Calculated properties

r2SCAN+SOC predicts that hexagonal CaMg₆La (P6̄m2, no. 187) has a density of states within about 0.4 eV of the Fermi level of 0.698 states/eV per atom.
r²SCAN gives tetragonal MoCo₃Si₅ (I4̄m2, no. 119) a density of states within about 0.4 eV of the Fermi level of 0.276 states/eV per atom.
r2SCAN+SOC gives a neutral Va(Ir) center in tetragonal Ba₂IrPtGe (P4/nmm, no. 129) (30-atom cell) a density of states within about 0.4 eV of the Fermi level of 0.418 states/eV per atom.
HSE06 gives a Ga(Cu) center (site 1 of 2) in orthorhombic Cu₃Al (Pmmn, no. 59) (1 in 24) a density of states within about 0.4 eV of the Fermi level of 0.248 states/eV per atom.